Task: estimate the r2SCAN+rVV10 result for Cr adatom on free-standing monolayer 2H-WSe2 (remark: such values missed their lab check).
Answer: trap level Et − Ev (+1/0) 0.79 eV, trap depth Ec − Et (+1/0) 0.91 eV and absolute (+1/0) transition level (vacuum level = 0) -4.56 eV

Task: estimate the DD-RSH-CAM result for a substitutional Mo impurity at the Ti site (MoTi) in tetragonal O3PbTi (remark: less sure for a partly filled d or f shell).
Answer: trap level Et − Ev (+2/+1) 1.53 eV, trap depth Ec − Et (+2/+1) 2.35 eV, trap level Et − Ev (+1/0) 2.48 eV and trap depth Ec − Et (+1/0) 1.40 eV

Q: What does DD-RSH-CAM give for a substitutional Sn impurity at the Si site (SnSi) in α-N4Si3 (on the 6c site with 4 N neighbours at a mean 1.74 Å)?
A: The trap level Et − Ev (0/−2) is 5.31 eV and the trap depth Ec − Et (0/−2) is 1.94 eV.

Q: What does DD-RSH-CAM give for a substitutional Si impurity at the N site (SiN) in ordered In0.125Al0.875N in #8 (an ordered alloy, on the 2a site with 4 Al neighbours at a mean 1.94 Å) (remark: an unsure finite-size correction; this method missed its lab check)?
A: The trap level Et − Ev (+5/+1) is 1.92 eV and the trap depth Ec − Et (+5/+1) is 3.31 eV.

Q: What does r2SCAN+rVV10 on r2SCAN geometries give for one extra Ru atom in amorphous SiC:H containing 42% H (mean over cells' lowest sites) (remark: not checked against measurements; the glass is a bond-switching model; inside a band)?
A: The trap level Et − Ev (+2/+1) is -0.12 eV.

Task: estimate the HSE06 result for the Ge-H pair (Ge_Ga–H_i) in hexagonal GaN (in its lowest form at each charge) (remark: the pair may not be bound; not checked against measurements).
Answer: trap level Et − Ev (+2/0) 2.27 eV, d(ET − EV)/dp, +2/0 level -16 meV/GPa and pressure coefficient of EC − ε(+2/0) 54 meV/GPa

Q: What does G₀W₀@r2SCAN + r2SCAN+rVV10 relaxation energies give for the C interstitial (C_i) in 2H-MoS2 in #194 (remark: a lower state may be missing; not converged with the cell's size; not checked against measurements)?
A: The trap level Et − Ev (0/−1) is 0.69 eV and the trap level Et − Ev (−1/−2) is 1.20 eV.

Q: What does DD-r2SCAN give for a substitutional Ni impurity at the B site (NiB) in zincblende BN (in its lowest form at each charge) (remark: not checked against measurements)?
A: The trap level Et − Ev (+1/0) is 0.36 eV, the d(ET − EV)/dp, +1/0 level is 3 meV/GPa and the pressure coefficient of EC − ε(+1/0) is 1 meV/GPa.

Q: What does HSE06 give for Mn substitutional at the Hf site of freestanding single-layer 1T-HfS2 (remark: the defect holds the carrier little better than the perfect sheet does; one charge is never the lowest in HSE06 (negative U); such values missed their lab check)?
A: The trap level Et − Ev (+1/0) is -0.36 eV, the trap depth Ec − Et (+1/0) is 2.54 eV and the absolute (+1/0) transition level (vacuum level = 0) is -7.42 eV.

Q: What does r2SCAN+rVV10 with spin–orbit coupling give for interstitial Se inside the layer in free-standing monolayer InSe (remark: such values missed their lab check)?
A: The trap level Et − Ev (+2/+1) is -0.43 eV, the trap depth Ec − Et (+2/+1) is 2.48 eV, the absolute (+2/+1) transition level (vacuum level = 0) is -6.67 eV, the trap level Et − Ev (+1/0) is -0.18 eV, the trap depth Ec − Et (+1/0) is 2.22 eV and the absolute (+1/0) transition level (vacuum level = 0) is -6.42 eV.

Task: estimate the DD-r2SCAN result for a substitutional As impurity at the Al site (AsAl) in wurtzite AlN in #186 (in its lowest form at each charge) (remark: not checked against measurements).
Answer: trap level Et − Ev (+2/0) 3.85 eV, d(ET − EV)/dp, +2/0 level 20 meV/GPa and pressure coefficient of EC − ε(+2/0) 23 meV/GPa

Q: What does HSE06 give for a substitutional Ru impurity at the W site (RuW) in O3W in #14 (remark: less sure for a partly filled d or f shell; the host's gap is unsure)?
A: The trap level Et − Ev (0/−1) is 1.34 eV, the trap depth Ec − Et (0/−1) is 1.77 eV, the trap level Et − Ev (−1/−2) is 2.02 eV and the trap depth Ec − Et (−1/−2) is 1.09 eV.

Task: estimate the G₀W₀@r2SCAN + r2SCAN relaxation energies result for a substitutional Pb impurity at the C site (PbC) in 4H-CSi (on the 2b site with 4 Si neighbours at a mean 1.88 Å) (remark: spin-orbit coupling matters here, and is left out; an unsure finite-size correction; the host's gap may be too narrow; not converged with the cell's size; not checked against measurements).
Answer: trap level Et − Ev (+3/+2) 0.36 eV

Q: What does DD-RSH-CAM give for a substitutional Mo impurity at the Si site (MoSi) in ordered Ge0.25Si0.75 in #115 (an ordered alloy, on the 1c site with 4 Si neighbours at a mean 2.36 Å) (remark: less sure for a partly filled d or f shell; a charge may not be stable; this method missed its lab check)?
A: The trap level Et − Ev (0/−1) is 0.89 eV and the trap depth Ec − Et (0/−1) is 0.00 eV.

Task: estimate the HSE06 on r2SCAN geometries result for interstitial Pb in amorphous Al2O3 (mean over cells' lowest sites) (remark: not checked against measurements; a learned potential made the glass; charge or spin leaves the guest in some cells).
Answer: trap level Et − Ev (+2/0) 3.73 eV

Task: estimate the DD-RSH-CAM result for the C interstitial (C_i) in tetragonal BaO3Ti in #99 (remark: the perfect host is probably unstable at 0 K; a charge may not be stable; a lower state may be missing; this method missed its lab check).
Answer: trap level Et − Ev (−1/−2) 4.07 eV and trap depth Ec − Et (−1/−2) 0.29 eV

Q: What does HSE06 give for Al on Hf's site next to F on O's site in HfZrO4 in Pc (an ordered alloy, in its lowest form at each charge) (remark: not checked against measurements)?
A: The trap level Et − Ev (0/−1) is 5.43 eV, the d(ET − EV)/dp, 0/-1 level is 17 meV/GPa and the pressure coefficient of EC − ε(0/-1) is -6 meV/GPa.

Q: What does HSE06 give for C on O's site in Dy2O3 in Ia-3 (remark: a charge may not be stable; the host's gap may be too narrow; 4f levels left out)?
A: The trap level Et − Ev (+4/+3) is 2.52 eV, the trap depth Ec − Et (+4/+3) is 2.96 eV, the trap level Et − Ev (+3/+2) is 2.61 eV, the trap depth Ec − Et (+3/+2) is 2.86 eV, the trap level Et − Ev (+2/+1) is 3.05 eV and the trap depth Ec − Et (+2/+1) is 2.43 eV.

Task: estimate the dielectric-dependent range-separated hybrid r2SCAN result for Hf adatom on a freestanding 1T-phase HfSe2 monolayer (remark: a charge is only barely stable; such values missed their lab check).
Answer: trap level Et − Ev (+2/+1) 0.99 eV, trap depth Ec − Et (+2/+1) 1.06 eV, absolute (+2/+1) transition level (vacuum level = 0) -5.50 eV, trap level Et − Ev (+1/0) 1.07 eV, trap depth Ec − Et (+1/0) 0.98 eV and absolute (+1/0) transition level (vacuum level = 0) -5.42 eV

Task: estimate the HSE06 result for interstitial Rh in alpha-Al2O3 in R-3c (net spin 1 μB at charge 0 and 0 μB at charge -1).
Answer: trap level Et − Ev (0/−1) 5.85 eV and trap depth Ec − Et (0/−1) 2.26 eV

Q: What does r2SCAN+rVV10 with spin–orbit coupling give for Zr adatom on free-standing monolayer 2H-WS2 (remark: such values missed their lab check)?
A: The trap level Et − Ev (+2/+1) is -0.13 eV, the trap depth Ec − Et (+2/+1) is 1.84 eV and the absolute (+2/+1) transition level (vacuum level = 0) is -5.85 eV.

Q: What does r2SCAN+rVV10 give for Co interstitial within a freestanding 1T-SnS2 monolayer (remark: the same atoms are lower as another defect; such values missed their lab check)?
A: The trap level Et − Ev (0/−1) is 2.12 eV, the trap depth Ec − Et (0/−1) is -0.17 eV and the absolute (0/-1) transition level (vacuum level = 0) is -4.99 eV.

Q: What does DD-RSH-CAM give for a substitutional Bi impurity at the In site (BiIn) in GaInO4Zn in #160 (remark: spin-orbit coupling matters here, and is left out; the host's gap may be too wide)?
A: The trap level Et − Ev (+2/0) is 2.75 eV and the trap depth Ec − Et (+2/0) is 1.72 eV.

Task: estimate the r2SCAN with HSE06 band edges result for a substitutional Sb impurity at the P site (SbP) in zincblende AlP (remark: not converged with the cell's size).
Answer: trap level Et − Ev (+1/0) 0.33 eV and trap depth Ec − Et (+1/0) 1.95 eV

Q: What does r2SCAN with HSE06 band edges + a polaron self-interaction correction give for Zn on Al's site in alpha-AlF3 in R-3c (remark: the host's gap may be too narrow; this method missed its lab check)?
A: The trap level Et − Ev (0/−1) is 4.13 eV and the trap depth Ec − Et (0/−1) is 6.38 eV.

Q: What does HSE06 give for a substitutional Sr impurity at the Hf site (SrHf) in polar orthorhombic HfO2 in #29 (in its lowest form at each charge) (remark: not checked against measurements)?
A: The trap level Et − Ev (0/−2) is 1.19 eV, the d(ET − EV)/dp, 0/-2 level is 0 meV/GPa and the pressure coefficient of EC − ε(0/-2) is 9 meV/GPa.

Task: estimate the DD-r2SCAN result for a vacancy of In next to a vacancy of P in zinc-blende InP in F-43m (in its lowest form at each charge).
Answer: trap level Et − Ev (+1/0) 0.33 eV, d(ET − EV)/dp, +1/0 level -41 meV/GPa and pressure coefficient of EC − ε(+1/0) 129 meV/GPa

Task: estimate the HSE06 result for interstitial oxygen in amorphous indium gallium oxide (In:Ga = 3:1) (at a site where it rests at charge 0 as a peroxide ion, with O bonded to Ga at 1.95 Å, In at 2.22 Å, and O bonded to Ga at 1.93 Å, In at 2.33 Å) (remark: a learned potential made the glass; not checked against measurements, and a related check on crystals missed; one site in one model).
Answer: trap level Et − Ev (0/−2) 1.80 eV

Task: estimate the DD-PBE0 on r2SCAN geometries result for interstitial Cu in amorphous ZnSnO3 (mean over cells' lowest sites) (remark: not checked against measurements; a learned potential made the glass; charge or spin leaves the guest in some cells; an electronic state is unsure; a charge between them is left out, as it didn't stay on the guest).
Answer: trap level Et − Ev (+1/−1) 2.68 eV

Q: What does HSE06 + a hydrogenic model with r2SCAN's band mass give for a substitutional Cl impurity at the Se site (ClSe) in zincblende SeZn (remark: the host's gap may be too narrow; this method missed its lab check)?
A: The trap level Et − Ev (+1/0) is 2.40 eV and the trap depth Ec − Et (+1/0) is 0.02 eV.
Experiment gives SeZn (F-43m) a defect level below the conduction band of 26.2 meV (for Cl, donor).

Task: estimate the rev-vdW-DF2 result for a vacancy of Te in free-standing monolayer 2H-MoTe2 (remark: such values missed their lab check).
Answer: trap level Et − Ev (−1/−2) 1.79 eV, trap depth Ec − Et (−1/−2) -0.68 eV and absolute (-1/-2) transition level (vacuum level = 0) -3.29 eV

Task: estimate the DD-RSH-CAM result for a substitutional Si impurity at the Ti site (SiTi) in rutile (O2Ti) (remark: a charge may not be stable).
Answer: trap level Et − Ev (+2/+1) 0.98 eV, trap depth Ec − Et (+2/+1) 3.09 eV, trap level Et − Ev (+1/0) 1.08 eV and trap depth Ec − Et (+1/0) 3.00 eV